Compound & Method & Remark & Rate per path of the adatom exchange mechanism with a surface-layer atom at 25 °C [s⁻¹] & Rate per path of the adatom exchange mechanism with a surface-layer atom at 100 °C [s⁻¹] & Rate per path of the adatom exchange mechanism with a surface-layer atom at 250 °C [s⁻¹] & Rate per path of the adatom exchange mechanism with a surface-layer atom at 400 °C [s⁻¹] \\
\hline
a single Cu adatom on Cu(100) with Ir in a quarter of its top layer & transition-state theory on PBEsol with r²SCAN+rVV10's prefactor & not checked against measurements; the adatom is partly embedded, or the surface buckles under it; probably depends on the cell's size; the added element's arrangement is assumed; the prefactor is assumed, and may be tenfold off & 0.60 & 220 & 190000 & 8.1e+06 \\